Simulation summary

Task: estimate the r2SCAN result for Cs₂ThF₆ (Immm, no. 71).
Answer: √⟨u_a²⟩ of F at 298 K 0.144 Å, √⟨u_b²⟩ of F at 298 K 0.140 Å and √⟨u_c²⟩ of F at 298 K 0.158 Å